DFT results

| Crystal | Space group | Functional | Result |
|---|---|---|---|
| petzite Ag₃AuTe₂ | - | DFT-r2SCAN | field gradient Vzz (Ag) -1.97 ×10²¹ V/m²; field gradient's asymmetry (Ag) 0.96; field gradient Vzz (Te) 9.50 ×10²¹ V/m²; field gradient's asymmetry (Te) 0.00 |
| SbHSF10 | P21/c | r2SCAN+rVV10 | electrons per atom (filled shells, Sb 5s) 0.6; band centre from the valence band top (filled shells, Sb 5s) -6.60 eV; electrons per atom (filled shells, Sb 5p) 0.8; band centre from the valence band top (filled shells, Sb 5p) -3.35 eV; electrons per atom (filled shells, H 1s) 0.2; band centre from the valence band top (filled shells, H 1s) -4.90 eV |